Calculated properties

Task: estimate the r²SCAN+rVV10 result for amorphous Hf$_{0.69}$La$_{0.17}$Al$_{0.14}$O$_{1.19}$N$_{0.44}$ (remark: a learned potential made the glass).
Answer: density 8.221 g/cm³, Young's modulus 137.622 GPa, mean coordination of the cations 5.824, mean bond length 2.170 Å and formation energy -3.088 eV/atom

Q: What does r²SCAN+rVV10 give for amorphous TiO$_2$–TeO$_2$ (35 mol% TiO$_2$, 65 mol% TeO$_2$) (remark: a learned potential made the glass)?
A: The mean Born charge (O) is -2.39 e, the mean Born charge (Te) is 4.52 e and the mean Born charge (Ti) is 5.27 e.

Q: What does HSE06 give for a $\mathrm{H_{N}}$ center in amorphous Si$_{40}$N$_{40}$O$_{20}$ (remark: this method failed its lab check in oxides; a learned potential made the glass)?
A: The standard deviation over sites of the transition level above valence band (+2/+1) is 0.57 eV, the standard deviation over sites of the transition level above valence band (+1/0) is 0.90 eV, the standard deviation over sites of the transition level above valence band (0/-1) is 0.62 eV and the standard deviation over sites of the transition level above valence band (+2/0) is 0.64 eV.

Q: What does r²SCAN+rVV10 give for amorphous In$_{12}$As$_{28}$Se$_{60}$ (at.%) (remark: a learned potential made the glass)?
A: The electronic dielectric constant is 8.82 and the static dielectric constant is 17.9.

Q: What does r2SCAN give for Ti$_{49}$Ta$_{20}$B$_{31}$ glass (at.%) (remark: a learned potential made the glass; this method failed its lab check)?
A: The total thermal conductivity (600 K) is 8.11 W/(m K).

Q: What does r²SCAN with HSE06's shift give for amorphous SiO$_2$–Na$_2$O–P$_2$O$_5$ (78 mol% SiO$_2$, 16.5 mol% Na$_2$O, 5.5 mol% P$_2$O$_5$) (remark: a learned potential made the glass)?
A: The theoretical Tauc gap is 6.449 eV and the refractive index at 633 nm is 1.481.

Q: What does r²SCAN+rVV10 give for amorphous In60Zn25W15 oxide (remark: a learned potential made the glass)?
A: The density is 6.748 g/cm³, the Young's modulus is 96.019 GPa, the mean coordination of the cations is 5.308, the mean bond length is 2.084 Å and the formation energy is -1.845 eV/atom.

Task: estimate the r²SCAN+rVV10 result for amorphous Si95Al5 oxynitride with 52% N (remark: a learned potential made the glass).
Answer: density 2.750 g/cm³, Young's modulus 165.608 GPa, mean coordination of the cations 3.996, mean bond length 1.702 Å and formation energy -1.882 eV/atom

Task: estimate the r²SCAN+rVV10 result for amorphous PbO–TeO$_2$ (48 mol% PbO, 52 mol% TeO$_2$) (remark: a learned potential made the glass).
Answer: harmonic heat capacity (500 K) 0.305 J/(g K) and harmonic heat capacity (600 K) 0.312 J/(g K)

Task: estimate the r²SCAN+rVV10 result for amorphous Ge$_{28}$Sb$_{14}$Te$_{34}$Se$_{24}$ (at.%) (remark: a learned potential made the glass; this method failed its lab check; its conductivities tend to be low).
Answer: Allen-Feldman thermal conductivity at 300 K 0.152 W/(m K) and thermal diffusivity at 300 K 0.120 mm²/s

Q: What does r²SCAN+rVV10 give for amorphous HfO$_2$–ZrO$_2$–Lu$_2$O$_3$–TiO$_2$ (54.3 mol% HfO$_2$, 30.9 mol% ZrO$_2$, 6.4 mol% Lu$_2$O$_3$, 8.5 mol% TiO$_2$) (remark: a learned potential made the glass)?
A: The electronic dielectric constant is 4.51 and the static dielectric constant is 21.1.

Q: What does r²SCAN+rVV10 give for amorphous Ge49Si8Te29Se14 (remark: a learned potential made the glass; this method failed its lab check; its conductivities tend to be low)?
A: The Allen-Feldman thermal conductivity (100 K) is 0.165 W/(m K), the Allen-Feldman thermal conductivity (150 K) is 0.175 W/(m K), the Allen-Feldman thermal conductivity (200 K) is 0.180 W/(m K), the Allen-Feldman thermal conductivity (250 K) is 0.182 W/(m K), the Allen-Feldman thermal conductivity (400 K) is 0.184 W/(m K) and the Allen-Feldman thermal conductivity (500 K) is 0.185 W/(m K).

Task: estimate the r²SCAN+rVV10 result for amorphous Zn62In20Ga13Sn5 oxide (remark: a learned potential made the glass).
Answer: density 5.929 g/cm³, Young's modulus 102.346 GPa, mean coordination of the cations 4.608, mean bond length 2.023 Å and formation energy -1.682 eV/atom

Q: What does r²SCAN+rVV10 give for amorphous Ge$_{31}$Te$_6$Se$_{63}$ (at.%) (remark: a learned potential made the glass)?
A: The electronic dielectric constant is 6.56 and the static dielectric constant is 9.92.

Task: estimate the r²SCAN+rVV10 result for amorphous Ta$_2$O$_5$–Al$_2$O$_3$ (73 mol% Ta$_2$O$_5$, 27 mol% Al$_2$O$_3$) (remark: a learned potential made the glass; this method failed its lab check; its conductivities tend to be low).
Answer: Allen-Feldman thermal conductivity (100 K) 0.344 W/(m K), Allen-Feldman thermal conductivity (150 K) 0.466 W/(m K), Allen-Feldman thermal conductivity (200 K) 0.556 W/(m K), Allen-Feldman thermal conductivity (250 K) 0.624 W/(m K), Allen-Feldman thermal conductivity (400 K) 0.745 W/(m K) and Allen-Feldman thermal conductivity (500 K) 0.787 W/(m K)

Q: What does r²SCAN+rVV10 give for amorphous ZnO–Ga$_2$O$_3$–ZrO$_2$ (65.5 mol% ZnO, 17 mol% Ga$_2$O$_3$, 17.5 mol% ZrO$_2$) (remark: a learned potential made the glass; this method failed its lab check; its conductivities tend to be low)?
A: The Allen-Feldman thermal conductivity (600 K) is 0.978 W/(m K).